Calculated properties

Compound & Symmetry & System & Functional & Remark & Result \\
\hline
clean (111) surface of copper & - & C atom (bonded to 3 H, and to 3 Cu of the surface) of intact adsorbed CH3, coverage = 1.14/nm2 & PBEsol ΔSCF on r²SCAN+rVV10 geometries & not checked against measurements & core-level C 1s binding-energy shift (relative to C bonded to 4 H in gaseous CH4, after adding the adsorbate-free surface's work function) -2.16 eV \\
Ir(111)-(2×2)-O (θ = 1/4, fcc sites) & - & C atom (bonded to 3 H and N; C-N 1.38 Å) of intact adsorbed SiMe3(NMe2), coverage = 0.98/nm2 & RPBE ΔSCF on r²SCAN+rVV10 geometries & not checked against measurements; at best metastable, as a reacted form is lower & core-level C 1s binding-energy shift (relative to C bonded to 3 H and N in gaseous SiMe3(NMe2), after adding the adsorbate-free surface's work function) -0.91 eV \\
clean (0001) surface of ruthenium & - & C atom (in C12H13Ru; bonded to H and 2 C, and to 2 Ru of the surface; one of 2 alike) of reacted (benzene)(1,3-cyclohexadiene)ruthenium (split into C12H13Ru (on Ru) and H (on Ru)), coverage = 0.99/nm2 & r²SCAN ΔSCF on r²SCAN+rVV10 geometries & not checked against measurements; other products may be lower & core-level C 1s binding-energy shift (relative to C bonded to H, 2 C and Ru in gaseous Ru(C6H6)(chd), 1.41, 1.42 and 2.24 Å from its heavy neighbours, after adding the adsorbate-free surface's work function) -0.55 eV; initial-state part of the C 1s shift (relative to C bonded to H, 2 C and Ru in gaseous Ru(C6H6)(chd), 1.41, 1.42 and 2.24 Å from its heavy neighbours, after adding the adsorbate-free surface's work function) 2.01 eV; final-state (screening) part of the C 1s shift (relative to C bonded to H, 2 C and Ru in gaseous Ru(C6H6)(chd), 1.41, 1.42 and 2.24 Å from its heavy neighbours, after adding the adsorbate-free surface's work function) -2.56 eV \\
clean (111) surface of rhodium & - & C atom (in C4MoO4; bonded to O and Mo; one of 2 alike) of reacted Mo(CO)6 (split into C4MoO4 (on Rh) and 2 × CO (on Rh)), coverage = 1.01/nm2 & PBEsol ΔSCF on r²SCAN+rVV10 geometries & not checked against measurements; other products may be lower & core-level C 1s binding-energy shift (relative to C bonded to O and Mo in gaseous hexacarbonylmolybdenum, after adding the adsorbate-free surface's work function) -2.95 eV \\
pristine (001) facet of C54-type TiSi2 & - & C atom (in C4F3; bonded to F and 2 C) of reacted hexafluorobutadiene (split into C4F3 (on Si and Ti) and 3 × F (on Ti)), coverage = 0.64/nm2 & RPBE ΔSCF on r²SCAN+rVV10 geometries & not checked against measurements; the thin slab distorts; the surface is metastable, as it has a lower form; other products may be lower & core-level C 1s binding-energy shift (relative to C bonded to 2 C and F in gaseous C4F6, after adding the adsorbate-free surface's work function) -4.19 eV \\
SiO2 on the polar faces of 4H-SiC (model 2) & - & C atom (bonded to 1 H at 1.08 Å and 3 Si at 2.00 to 2.01 Å; 0.5 Å into the amorphous SiO2 from the interface at the Si face (0001) of 4H-SiC) in a stack & PBEsol ΔSCF on HSE06 geometries & atoms' shifts narrowly missed their lab check; one small model of the interface; includes this model's interface dipole & core-level C 1s binding-energy shift (relative to the mean line inside the 4H-SiC) 0.33 eV; initial-state part of the C 1s shift (relative to the mean line inside the 4H-SiC) 0.50 eV; final-state (screening) part of the C 1s shift (relative to the mean line inside the 4H-SiC) -0.17 eV \\
Mo(110), with half a layer of O in threefold hollows (2×1) & - & C atom (in C2H5Zn; bonded to 2 H, C and Zn) of reacted ZnEt2 (split into C2H5Zn (on Mo) and C2H5 (on Mo)), coverage 0.89 per nm² & RPBE ΔSCF on r²SCAN+rVV10 geometries & not checked against measurements; other products may be lower & core-level C 1s binding-energy shift (relative to C bonded to 2 H, C and Zn in gaseous ZnEt2, after adding the adsorbate-free surface's work function) -1.28 eV \\
hydroxylated m-HfO2(-111) slab with 2.3 singly coordinated and 2.3 bridge-bonded OH groups per nm² of surface & - & C atom (bonded to 2 H and 2 C; one of 2 alike) of intact adsorbed BuSH, coverage = 0.76/nm2 & HSE06 ΔSCF on r²SCAN+rVV10 geometries & not checked against measurements & core-level C 1s binding-energy shift (relative to C bonded to 2 H and 2 C in gaseous BuSH, 1.52 and 1.53 Å from its heavy neighbours) -0.79 eV \\
clean NiAl(110) slab & - & C atom (bonded to 3 H and N; one of 4 alike) of intact adsorbed SiMe2(NMe2)2, coverage = 1.08/nm2 & r²SCAN ΔSCF on r²SCAN+rVV10 geometries & not checked against measurements; the hole is probably overscreened in this small cell & core-level C 1s binding-energy shift (relative to C bonded to 3 H and N in gaseous SiMe2(NMe2)2, after adding the adsorbate-free surface's work function) -0.04 eV; final-state (screening) part of the C 1s shift (relative to C bonded to 3 H and N in gaseous SiMe2(NMe2)2, after adding the adsorbate-free surface's work function) -2.08 eV \\
amorphous Si3N4 with NH2 and NH surface densities of 4.3 and 4.3 nm⁻², respectively & - & C atom (in C2F3O2; bonded to 3 F and C) of reacted CF3COOH (split into C2F3O2 (on Si) and H (on N)), coverage = 0.86/nm2 & PBEsol ΔSCF on r²SCAN+rVV10 geometries & not checked against measurements; one small patch, and a learned potential made the glass; the surface is metastable, as it has a lower form; other products may be lower; less sure, as electrons probably drifted into a level that the hole pulls down & core-level C 1s binding-energy shift (relative to C bonded to 3 F and C in gaseous CF3COOH) -1.98 eV \\
α-cristobalite SiO2(101) with 4.9 single silanols per nm² & - & C atom (in CH4InO; bonded to 3 H and In) of the adsorbed product of the step O-InMe2* + H2O → O-InMe(OH)* + CH4 (earlier: InMe3 binds at O-H and loses Me as CH4), coverage 0.61 per nm² & HSE06 ΔSCF on r²SCAN+rVV10 geometries & not checked against measurements; the product may have lower forms & core-level C 1s binding-energy shift (relative to C bonded to 3 H and In in gaseous InMe3) 0.84 eV \\
clean RuAl(110) slab & - & C atom (bonded to O and Mo, and to 2 Ru and Al of the surface; one of 2 alike) of intact adsorbed Mo(CO)6, coverage = 1.00/nm2 & PBEsol ΔSCF on r²SCAN+rVV10 geometries & not checked against measurements; at best metastable, as a reacted form is lower & core-level C 1s binding-energy shift (relative to C bonded to O and Mo in gaseous hexacarbonylmolybdenum, after adding the adsorbate-free surface's work function) -3.18 eV \\
bare Si(100), with buckled dimers (p(2×2)) & - & C atom (in C2H5; bonded to 3 H and C) of reacted GaEt3 (split into C4H10Ga (on Si) and C2H5 (on Si)), coverage 0.85 per nm² & HSE06 ΔSCF on r²SCAN+rVV10 geometries & not checked against measurements; other products may be lower & core-level C 1s binding-energy shift (relative to C bonded to 3 H and C in gaseous GaEt3) -0.55 eV \\
AlN(0001) with 0.75 ML NH2 and 0.25 ML NH3 together capping every top Al atom & - & C atom (in C5HF6O2, which has no bond to the surface; bonded to H and 2 C) of reacted hexafluoroacetylacetone (enol) (split into C5HF6O2 (with no bond to the surface) and H (on N)), coverage = 1.00/nm2 & HSE06 ΔSCF on r²SCAN+rVV10 geometries & not checked against measurements; the slab has an unscreened polarization field; other products may be lower & core-level C 1s binding-energy shift (relative to C bonded to H and 2 C in gaseous Hhfac) -3.73 eV \\
bare Ge(100), with buckled dimers (p(2×2)) & - & C atom (in C9H24HfN3; bonded to 3 H and C; C-C 1.52 Å) of the adsorbed product of the step Hf(NEtMe)4 → Hf(NEtMe)3* + NEtMe*, coverage 0.78 per nm² & r²SCAN ΔSCF on r²SCAN+rVV10 geometries & not checked against measurements; the product may have lower forms & core-level C 1s binding-energy shift (relative to C bonded to 3 H and C in gaseous Hf(NEtMe)4) 0.37 eV; initial-state part of the C 1s shift (relative to C bonded to 3 H and C in gaseous Hf(NEtMe)4) 1.85 eV; final-state (screening) part of the C 1s shift (relative to C bonded to 3 H and C in gaseous Hf(NEtMe)4) -1.48 eV \\
amorphous InGaZnO4 surface at a coverage of 6.9 OH per nm² & - & C atom (bonded to H and 2 C, and to In of the surface) of intact adsorbed MgCp2, coverage = 0.86/nm2 & PBEsol ΔSCF on r²SCAN+rVV10 geometries & not checked against measurements; one small patch, and a learned potential made the glass; the surface is metastable, as it has a lower form; partly dissociated, with a bond stretched by over 18%; a bond of the surface opens & core-level C 1s binding-energy shift (relative to C bonded to H, 2 C and Mg in gaseous MgCp2) -0.99 eV \\
adsorbate-free (111) surface of CoSi2 with Si/Co/Si as its top three atomic layers & - & C atom (bonded to 2 H, N and C; one of 2 alike) of intact adsorbed SiH3(NEt2), coverage = 0.91/nm2 & r²SCAN ΔSCF on r²SCAN+rVV10 geometries & not checked against measurements; at best metastable, as a reacted form is lower & core-level C 1s binding-energy shift (relative to C bonded to 2 H, N and C in gaseous SiH3(NEt2), after adding the adsorbate-free surface's work function) -0.43 eV; initial-state part of the C 1s shift (relative to C bonded to 2 H, N and C in gaseous SiH3(NEt2), after adding the adsorbate-free surface's work function) 1.73 eV; final-state (screening) part of the C 1s shift (relative to C bonded to 2 H, N and C in gaseous SiH3(NEt2), after adding the adsorbate-free surface's work function) -2.16 eV \\
clean (0001) surface of cobalt & - & C atom (in C4H10Al; bonded to 2 H, C and Al; C-C 1.53 Å, C-Al 2.03 Å) of reacted AlEt3 (split into C4H10Al (on Co) and C2H5 (on Co)), coverage = 1.19/nm2 & PBEsol ΔSCF on r²SCAN+rVV10 geometries & not checked against measurements; other products may be lower & core-level C 1s binding-energy shift (relative to C bonded to 2 H, C and Al in gaseous AlEt3, after adding the adsorbate-free surface's work function) -1.05 eV \\
bare, unpassivated NiSi(010) (space group No. 62, Pnma setting, b shortest) & - & C atom (bonded to 3 H and C; 3.0 Å above the adsorbate-free surface's top heavy atom; one of 2 alike) of intact adsorbed AlEt3, coverage = 0.89/nm2 & PBEsol ΔSCF on r²SCAN+rVV10 geometries & not checked against measurements; the thin slab distorts; the surface is metastable, as it has a lower form; at best metastable, as a reacted form is lower & core-level C 1s binding-energy shift (relative to C bonded to 3 H and C in gaseous AlEt3, after adding the adsorbate-free surface's work function) -1.49 eV \\
cubic diamond (carbon) & - & Zr_C, charge 0, atom: C with 4 C at 1.53 to 1.59 Å and 1 Zr at 2.58 Å, 2.6 Å from the defect & HSE06 ΔSCF on r²SCAN geometries & such values missed their lab check & core-level C 1s binding-energy shift (relative to the perfect crystal) 0.58 eV \\
Y2O3(111) (bixbyite, hydroxylated, bridging OH: 3.1 nm⁻²) & - & C atom (in C2H5S; bonded to 2 H, C and S) of the adsorbed product of the step OH* + EtSH → SEt* + H2O, coverage = 0.52/nm2 & r²SCAN ΔSCF on r²SCAN+rVV10 geometries & not checked against measurements; the product may have lower forms & core-level C 1s binding-energy shift (relative to C bonded to 2 H, C and S in gaseous EtSH) -1.87 eV; initial-state part of the C 1s shift (relative to C bonded to 2 H, C and S in gaseous EtSH) -0.57 eV; final-state (screening) part of the C 1s shift (relative to C bonded to 2 H, C and S in gaseous EtSH) -1.30 eV \\
4H-SiC & P63mc & W on Si's site, 4H polytype, charge +2, on the Si site with 4 C at 1.88 to 1.89 Å, atom: C with 3 Si at 1.93 Å and 1 W at 1.96 Å, 2.0 Å from the defect & PBEsol ΔSCF on r²SCAN geometries & such values missed their lab check & core-level C 1s binding-energy shift (relative to the same site in the perfect crystal) 1.21 eV; core-level C 1s binding-energy shift (relative to the mean over C's sites in the perfect crystal) 1.23 eV \\
bare TiN(100) & - & C atom (bonded to H, N and 2 C; one of 2 alike) of intact adsorbed SiH3(NiPr2), coverage 0.86 per nm² & PBEsol ΔSCF on r²SCAN+rVV10 geometries & not checked against measurements; the hole is probably overscreened in this small cell & core-level C 1s binding-energy shift (relative to C bonded to H, N and 2 C in gaseous SiH3(NiPr2), after adding the adsorbate-free surface's work function) -1.90 eV \\
clean monoclinic ZrO2(-111) surface & - & C atom (bonded to 2 H, N and C, and to Zr of the surface) of intact adsorbed Hf(NEtMe)4, coverage = 0.75/nm2 & r²SCAN ΔSCF on r²SCAN+rVV10 geometries & not checked against measurements & core-level C 1s binding-energy shift (relative to C bonded to 2 H, N and C in gaseous Hf(NEtMe)4) -0.11 eV; initial-state part of the C 1s shift (relative to C bonded to 2 H, N and C in gaseous Hf(NEtMe)4) 1.33 eV; final-state (screening) part of the C 1s shift (relative to C bonded to 2 H, N and C in gaseous Hf(NEtMe)4) -1.44 eV \\
bare Al(111) & - & C atom (bonded to H and 2 C; one of 5 alike) of intact adsorbed aniline, coverage 0.91 per nm² & PBEsol ΔSCF on r²SCAN+rVV10 geometries & not checked against measurements & core-level C 1s binding-energy shift (relative to C bonded to H and 2 C in gaseous aniline, 1.39 and 1.39 Å from its heavy neighbours, after adding the adsorbate-free surface's work function) -1.22 eV \\
clean (110) surface of tungsten & - & C atom (bonded to H, 2 C and Ru; one of 5 alike) of intact adsorbed RuCp2, coverage = 0.88/nm2 & r²SCAN ΔSCF on r²SCAN+rVV10 geometries & not checked against measurements; partly dissociated, with a bond stretched by over 18% & core-level C 1s binding-energy shift (relative to C bonded to H, 2 C and Ru in gaseous RuCp2, after adding the adsorbate-free surface's work function) -0.69 eV; initial-state part of the C 1s shift (relative to C bonded to H, 2 C and Ru in gaseous RuCp2, after adding the adsorbate-free surface's work function) 1.84 eV; final-state (screening) part of the C 1s shift (relative to C bonded to H, 2 C and Ru in gaseous RuCp2, after adding the adsorbate-free surface's work function) -2.53 eV \\